Calculated properties

## Ti2InS (space group R3m), B substituting for S, 1 in 7
r2SCAN+SOC results
density of states within about 0.4 eV of the Fermi level: 0.661 states/eV per atom